Task: estimate the HSE06 result for Al2 As6 B1 Ga1 In2 in P1 (Cm order with 50% unlike pairs) (remark: doubtful: it includes the strain energy of another functional's geometry).
Answer: ΔE relative to the Cm ordered structure (30% unlike pairs) -2.382 meV per atom